Computed values

At the HSE06+D3 level, PICl₆ [P4̄2₁m] shows an electron effective mass m* of 2.65 m_0. At the GAM level, Mg3Cd3S4Se2 [P3m1] (-3% biaxial strain in the (0001) plane) shows an electron effective mass m* of 0.21 m_0. According to rVV10, CH3Cl [P21/c] has an electron effective mass m* of 2.08 m_0. According to HSE06+D3(BJ), C₁₄H₁₀N₄O₄ [P1̄] (-2.4% uniaxial strain along [100], other dimensions held) (remark: doubtful) has an electron effective mass m* of 3.90 m_0.